{"formula": "Mn2PCl", "sg": "R-3m", "xc": "DFT-PBE", "remark": "not the ground state", "net spin moment [μB per atom]": 1.43}
{"formula": "Sn2WReS8", "sg": "Pmm2", "xc": "DFT-PBEsol", "remark": "doubtful: the cells may differ in a second way, such as a distortion that only some of them made, so their differences needn't come from the stated change", "DOS near E_F (about ±0.4 eV) [states/eV per atom]": 0.347}
{"formula": "CaBe3O4", "sg": "P-62c", "xc": "DFT-PBEsol", "atomic volume [A^3/atom]": 9.8}
{"formula": "CdHgSeTe", "sg": "P3m1", "case": "-1% uniaxial strain along [0001]", "xc": "DFT-PBEsol", "elastic strain energy [meV atom⁻¹]": 0.587, "tension-positive uniaxial stress [GPa]": -0.558}